Calculated properties

At the Boltzmann equation in PET-MAD, on a structure that the potential relaxed and DFT didn't level, CsCuO in I4/mmm (temperature: 300) shows a mean lattice thermal conductivity κL at 300 K (BTE, machine learning potential) of 1.24 W m⁻¹ K⁻¹, a maximum directional lattice thermal conductivity κ_lat at T = 300 K (BTE with MLIP force constants) of 1.38 W m⁻¹ K⁻¹, a smallest eigenvalue of κ_lat (ML potential, phonon BTE, T = 300 K) of 1.17 W m⁻¹ K⁻¹, a ratio of maximum to minimum directional lattice thermal conductivity at 300 K from the Boltzmann transport equation with a machine learning interatomic potential of 1.18, a κL,avg (300 K, isotopically pure, BTE, MLIP) of 1.24 W m⁻¹ K⁻¹ and an average phonon linewidth as a percentage of frequency at 300 K from a BTE calculation with a machine learning potential (MLP) of 4.39 %.

Measurements on PbAs2O6 (P-31m) find a density of 6.42 g/cm³ (288 K, specific gravity 15/15 C, crystalline salt). According to r²SCAN+rVV10, PbAs2O6 in P-31m has a mass density of 6.64 g cm⁻³, an E_compound − E_competing phases of -75 meV per atom and an atomization energy per atom of 4.38 eV atom⁻¹.

At the r²SCAN+rVV10 level, Ti2Nb in P-3m1 shows a largest atom-resolved magnetic moment of 0.61 μB, a magnetization of 0.00 T, a magnitude of the spin polarization at the Fermi level of 0.00 % and an E(lowest non-FM order) − E(FM) of -7 meV per magnetic atom.

At the TASK level, HgGa2Ge2Si4Se2 in P-3m1 shows a calculated bandgap energy of 1.10 eV.

According to r²SCAN, Al3Ti8O16 in P-4m2 has a largest atom-resolved magnetic moment of 0.80 μB, a magnetization of 0.12 T, a magnitude of the spin polarization at the Fermi level of 95 % and an E(lowest non-FM order) − E(FM) of -47 meV per magnetic atom.

According to GGA-PBEsol, the (010) surface plane of Zr3NbN2 in Amm2 has a surface energy σ of 2.34 J/m2.

According to r²SCAN, Sr2YN2 in R-3m has an electrical resistivity of a square nanowire 8 nm wide at 300 K (r2SCAN, with any SOC correction) of 26.2 μΩ-cm, a r2SCAN Drude scattering time τ of electrons at 300 K, including any SOC correction of 155.3 fs, a ρph(77 K) from Ziman's formula (r2SCAN, with any SOC correction) of 0.66 μΩ-cm, a Drude plasma frequency from r2SCAN, SOC-corrected where applicable of 2.30 eV, a (1/ρ)(dρ/dT) of the phonon-limited resistivity at 300 K in r2SCAN with any SOC correction of 0.406 % per K and a resistivity anisotropy ρ_max/ρ_min of 131.99.

According to r²SCAN, for the best-conducting or the mean polarisation, HfNb3S8 in P2/m (remark: above a zero of ε1 at 0.87 eV that is too damped to count) has an energy ħω_pl of the lowest plasma resonance (highest-conductivity or mean polarisation) of 21.33 eV.